MoZrTe<sub>4</sub> [P-6m2, hexagonal] (+3% (0001) biaxial strain) was studied in rev-vdW-DF2, where its lattice strain Δd/d<sub>0</sub> of the (0001) planes equals -1.688 %.

Al<sub>2</sub>Ga<sub>2</sub>PAs<sub>3</sub> [P-4m2, tetragonal] was studied in HSE06@PBE, where its calculated bandgap energy equals 1.89 eV.

AgLaOS [P3m1, trigonal] was studied in r²SCAN, where its ΔH<sub>f</sub> equals -1.96 eV per atom.

HfWC [P3m1] was studied in vdW-DF2, where its elastic constant C<sub>13</sub> equals 124.0 GPa, its elastic constant C<sub>33</sub> equals 419.3 GPa, its elastic constant C<sub>44</sub> equals 101.5 GPa, its Voigt-Reuss-Hill Poisson ratio ν<sub>VRH</sub> equals 0.285, its speed of sound (longitudinal, polycrystalline) equals 5.077 km/s and its polycrystalline transverse sound velocity equals 2.783 km/s.

KCoMnAs2 [I-4m2] was studied in PET-OMat-S (machine-learned potential), where its V/N equals 20.7 Å³/atom.

W<sub>4</sub>SSe<sub>6</sub>Te [Cm, monoclinic] (-0.75% (100) biaxial strain) was studied in HSE06@PBE, where its calculated bandgap energy equals 1.31 eV.

Within PBE+D3(BJ), Al<sub>4</sub>Te<sub>2</sub>SeS [P3m1, trigonal] (in the unit cell of Ga<sub>4</sub>Te<sub>2</sub>SeS) is found to have a m<sub>e</sub>* of 0.40 m0.

CoFe<sub>3</sub>B<sub>4</sub> [Imm2, orthorhombic] was studied in GGA-PBEsol, where its magnetic moment equals 0.53 μB/atom.

Within GGA-PBEsol, CdAlInO<sub>4</sub> [R3m, rhombohedral] is found to have a V/N of 12.3 Å³/atom.

Pt2Ni2SiGe3 [Pm] was studied in r²SCAN, where its D<sub>calc</sub> equals 10.73 g cm⁻³, its mean nearest-neighbour (NN) spacing equals 2.380 Å, its unit-cell parameter a equals 5.400 Å, its b equals 3.569 Å, its length of lattice vector c equals 6.050 Å and its conventional unit cell angle β equals 90.08 deg.

SnSi<sub>2</sub>CGe<sub>2</sub> [Imm2, orthorhombic] (+2.4% strain along the [010] axis, no transverse cell relaxation) was studied in DFT-LDA, where its DOS near E<sub>F</sub> (about ±0.2 eV) equals 0.023 states/eV per atom, its E<sub>strain</sub> equals 6.550 meV atom⁻¹ and its uniaxial stress (+ tensile, − compressive) equals 4.679 GPa.

AlMo<sub>2</sub>W [Ama2, orthorhombic] (+2.4% strain along the [001] axis, no transverse cell relaxation) was studied in DFT-LDA, where its DOS near E<sub>F</sub> (about ±0.2 eV) equals 0.457 states/eV per atom.

Within SevenNet-0 (machine-learned potential), Al<sub>12</sub>Ta [Im-3, cubic] is found to have a ΔH<sub>f</sub> of -0.11 eV per atom.

In<sub>3</sub>As<sub>2</sub>Sb [P3m1, trigonal] was studied in PBE+D3(BJ), where its V/N equals 30.7 Å³/atom.

Within GGA-PBEsol, a sheet of NaAlI4 is found to have a unit-cell parameter a of 4.089 Å, a b of 7.701 Å, a mean nearest-neighbour (NN) spacing of 2.804 Å and a thickness excluding van der Waals radii of 3.239 Å.

Co<sub>3</sub>PtSiS<sub>2</sub> [R-3m, rhombohedral] (pressure: 10 GPa) was studied in GGA-PBEsol, where its V/N equals 12.3 Å³/atom.